{"formula": "GaTaO4", "sg": "Cmc21", "case": "+1% biaxial strain in the (010) plane", "xc": "DFT (PBE)", "remark": "doubtful", "directionally averaged hole effective mass (harmonic mean) [m_e]": 1.488}
{"formula": "Si2COS", "sg": "Cc", "case": "-2.4% uniaxial strain along [010], other dimensions held", "xc": "DFT (PBEsol)", "directionally averaged hole effective mass (harmonic mean) [m_e]": 1.276, "ΔE vs. the undeformed cell [meV/atom]": 2.643, "uniaxial tensile stress (negative in compression) [GPa]": -2.090}
{"formula": "AlGaMgO4", "sg": "#160", "case": "ε_biax = +2.4% in the (11-20) plane", "xc": "DFT (PBEsol)", "directionally averaged hole effective mass (harmonic mean) [m_e]": 1.464, "ΔE vs. the undeformed cell [meV/atom]": 8.349, "mean biaxial stress (tension positive) [GPa]": 5.550}
{"formula": "Pb2BiNbO6", "sg": "#25", "xc": "rVV10", "remark": "doubtful", "directionally averaged hole effective mass (harmonic mean) [m_e]": 1.489}
{"formula": "wurtzite-derived zinc silicon nitride", "case": "uniaxially strained by -1.5% along [010]", "xc": "DFT (PBE)", "remark": "doubtful", "directionally averaged hole effective mass (harmonic mean) [m_e]": 1.221}
{"formula": "YSc2GaN4", "sg": "#12", "xc": "vdW-DF-cx", "directionally averaged hole effective mass (harmonic mean) [m_e]": 0.263}
{"formula": "ZrSnHf2Si4O16", "sg": "#71", "case": "ε_biax = -3.6% in the (001) plane", "xc": "RPBE", "directionally averaged hole effective mass (harmonic mean) [m_e]": 1.606}
{"formula": "InAl2PAs2", "sg": "#119", "case": "under 2 GPa pressure", "xc": "GLLB-SC", "directionally averaged hole effective mass (harmonic mean) [m_e]": 0.268}